With r²SCAN, we obtain for InGe3N3 [C2/c, No. 15] a magnetization M of 0.00 μB per atom.
With r²SCAN, we obtain for InNbWN4 [Pmma, No. 51] (remark: the magnetic order is undecided) a magnetization M of 0.00 μB per atom.
With r²SCAN, we obtain for V2Pd3Au [Cm, No. 8] a magnetization M of 0.00 μB per atom.
Calculations on TiWO4 [P2/c, No. 13] with r²SCAN yield a magnetization M of 0.00 μB per atom.
With r²SCAN, we obtain for VMnC [P4/mmm, No. 123] a magnetization M of 0.00 μB per atom.
With r²SCAN, we obtain for MgCuZn3 [Fm-3m, No. 225] a magnetization M of 0.00 μB per atom.
Calculations on Mg5SiP2 [C2/c, No. 15] with r2SCAN+rVV10 yield a magnetization M of 0.00 μB per atom.
Calculations on Mn2Sc2O7 [Fd-3m] with r²SCAN yield a magnetization M of 0.55 μB per atom.
With r²SCAN, we obtain for ZrWO4 [P-421m] a magnetization M of 0.00 μB per atom.
With r²SCAN, we obtain for LaInGa2O6 [Ibca] a magnetization M of 0.00 μB per atom.
With r²SCAN, we obtain for ZnGeSiO5 [Pnnm, No. 58] a magnetization M of 0.00 μB per atom.
With r²SCAN, we obtain for K2I3Cl [R-3m, No. 166] a magnetization M of 0.00 μB per atom.
Calculations on YCoMnF7 [Pnma, No. 62] with r2SCAN+U yield a magnetization M of 0.20 μB per atom.
With r2SCAN+rVV10, we obtain for Sr2HfS4 [Pbam, No. 55] a magnetization M of 0.00 μB per atom.
With r²SCAN, we obtain for Tb2Fe2Si2C [C2/m, No. 12] (remark: 4f moments left out) a magnetization M of 0.00 μB per atom.
Calculations on Mn2Si [Fm-3m, No. 225] with r²SCAN yield a magnetization M of 0.00 μB per atom.